DFT results

DFT (r2SCAN) run on tetragonal MgFeCoP2 in I-4m2, no. 119 finished: main component Vzz of the EFG tensor at Mg = -0.65 ×10²¹ V/m², Mg-site field-gradient asymmetry parameter = 0.00, absolute value of the nuclear quadrupole coupling constant of magnesium = 3.11 MHz, highest ν_NQR(Mg) = 0.934 MHz, main component Vzz of the EFG tensor at Fe = -3.16 ×10²¹ V/m², Fe-site field-gradient asymmetry parameter = 0.00
DFT (r2SCAN) run on monoclinic Na2LiCdF6 in P21/c, no. 14 finished: main component Vzz of the EFG tensor at Na = -0.73 ×10²¹ V/m², Na-site field-gradient asymmetry parameter = 0.41, absolute value of the nuclear quadrupole coupling constant of sodium = 1.84 MHz, highest ν_NQR(Na) = 0.943 MHz, main component Vzz of the EFG tensor at Li = -0.172 ×10²¹ V/m², Li-site field-gradient asymmetry parameter = 0.57